{"compound": "monoclinic HfO2", "space_group": "P21/c", "system": "interstitial C, net spin 1 μB at charge -1 and 0 μB at charge -2, in a metastable form at charge -1", "method": "DD-r²SCAN + one-dimensional multiphonon theory with HSE06 coupling", "remark": "one charge is never the lowest (negative U); depends on where the coupling is taken; such values missed their lab check badly, and real capture can be far faster", "electron capture cross-section σ_n at 300 K via direct multiphonon emission, defect charge q = -1 before capture [cm²]": 9.5e-22}
{"compound": "wurtzite GaN", "space_group": "P63mc", "system": "Rh interstitial, net spin moment: 1 μB for charge +2, 2 μB for charge +1", "method": "HISS + one-dimensional multiphonon theory with HSE06 coupling", "remark": "from an extrapolated curve; such values missed their lab check badly, and real capture can be far faster", "direct nonradiative multiphonon hole capture cross section at T = 300 K, initial charge state +1 [cm²]": 5.4e-20}
{"compound": "β-Si3N4", "space_group": "P63/m", "system": "interstitial Ir, net spin 1 μB at charge +2 and 2 μB at charge +1", "method": "HSE06 + one-dimensional multiphonon theory", "remark": "a lower electronic state was found; the carrier changes its orbital on the way; from an extrapolated curve; other routes probably dominate; depends on where the coupling is taken; such values missed their lab check badly, and real capture can be far faster", "direct nonradiative multiphonon hole capture cross section at T = 300 K, initial charge state +1 [cm²]": 8.4e-22, "direct nonradiative multiphonon hole capture cross section at T = 150 K, initial charge state +1 [cm²]": 5.4e-23, "direct nonradiative multiphonon hole capture cross section at T = 450 K, initial charge state +1 [cm²]": 3.1e-21, "direct multiphonon hole capture coefficient at 300 K for the defect in charge state +1 [cm³/s]": 9.7e-15, "apparent activation energy E_σ for hole capture at charge +1, from the cross-section near 300 K [eV]": 0.09}
{"compound": "diamond cubic Si", "space_group": "Fd-3m", "system": "substitutional Pd, net spin moment: 1 μB for charge +1, 0 μB for charge 0", "method": "HSE06 + one-dimensional multiphonon theory", "remark": "the spin is unsure; the carrier changes its orbital on the way; from an extrapolated curve; such values missed their lab check badly, and real capture can be far faster", "direct nonradiative multiphonon hole capture cross section at T = 300 K, initial charge state 0 [cm²]": 3.3e-15, "direct nonradiative multiphonon hole capture cross section at T = 150 K, initial charge state 0 [cm²]": 1.7e-15, "direct nonradiative multiphonon hole capture cross section at T = 450 K, initial charge state 0 [cm²]": 4.2e-15, "direct multiphonon hole capture coefficient at 300 K for the defect in charge state 0 [cm³/s]": 5.2e-08, "apparent activation energy E_σ for hole capture at charge 0, from the cross-section near 300 K [eV]": 0.02}